wurtzite GaN, Zn atom occupying a Ga lattice site next to an As atom occupying a N lattice site, in its lowest form at each charge / HSE06 (remark: not checked against measurements) / lowest diagonal component of the elastic dipole tensor in its principal axes, for charge state -1 and a Fermi level at the valence band edge (positive if it swells the crystal) 21.2 eV / second-largest principal value of the elastic dipole tensor P$_{ij}$ at q = -1 with the Fermi level at the valence band edge (positive sign for expansion) 21.9 eV / maximum principal elastic dipole, charge -1, E$_F$ − E$_{VBM}$ = 0 (positive for expansion) 25.1 eV
diamond cubic Si, Na interstitial defect next to a substitutional Pt dopant, in its lowest form at each charge / r2SCAN (remark: the spin is unsure) / lowest diagonal component of the elastic dipole tensor in its principal axes, for charge state -1 and a Fermi level at the valence band edge (positive if it swells the crystal) -1.5 eV / second-largest principal value of the elastic dipole tensor P$_{ij}$ at q = -1 with the Fermi level at the valence band edge (positive sign for expansion) 11.6 eV / maximum principal elastic dipole, charge -1, E$_F$ − E$_{VBM}$ = 0 (positive for expansion) 12.6 eV
theta-Al$_2$O$_3$ (space group C2/m), Mg atom occupying an Al lattice site next to a Hf atom occupying an Al lattice site, in its lowest form at each charge / r2SCAN (remark: the supercell may bias an open shell's anisotropy; not checked against measurements) / lowest diagonal component of the elastic dipole tensor in its principal axes, for charge state -1 and a Fermi level at the valence band edge (positive if it swells the crystal) 15.3 eV / second-largest principal value of the elastic dipole tensor P$_{ij}$ at q = -1 with the Fermi level at the valence band edge (positive sign for expansion) 21.3 eV / maximum principal elastic dipole, charge -1, E$_F$ − E$_{VBM}$ = 0 (positive for expansion) 26.8 eV
rutile GeO2 (space group P42/mnm), F on O's site next to Ga on Ge's site, in its lowest form at each charge / HSE06 (remark: not checked against measurements) / lowest principal elastic dipole moment at charge 0 (positive sign: defect expands the lattice) 2.0 eV / intermediate eigenvalue of the elastic dipole tensor in charge state 0 (positive for lattice expansion) 6.7 eV / P$_1$ in the 0 charge state (elastic dipole principal values ordered P$_1$ ≥ P$_2$ ≥ P$_3$, positive for dilatation of the crystal) 9.5 eV